DFT results

- orthorhombic BiOBr (bismuth oxybromide) in #62: HSEsol net magnetization 0.00 μB/atom
- BaCaBe4P4 in Cmmm: r²SCAN net magnetization 0.00 μB/atom
- triclinic Hf2Ta2O9 in #2: HSE06 net magnetization 0.00 μB/atom
- Be5Al3B4 in I-42m: PBE net magnetization 0.00 μB/atom
- orthorhombic CsLiF2 in #46: r²SCAN net magnetization 0.00 μB/atom
- Nb2Br7Cl in Cc: r2SCAN+D4 net magnetization 0.00 μB/atom
- Ta8PdSe in P4/nmm: PBE net magnetization 0.00 μB/atom
- Y2CuGeBi in P63/mmc: r²SCAN net magnetization 0.00 μB/atom
- hexagonal NdMn6GaSn5 in #187: r²SCAN (remark: 4f moments left out) net magnetization 0.00 μB/atom
- Cs2PdClF5 in I4mm: r²SCAN net magnetization 0.00 μB/atom
- orthorhombic LuRh2B2 in #70: PBE net magnetization 0.00 μB/atom
- tetragonal K2OsNCl5 in #107: PBE net magnetization 0.00 μB/atom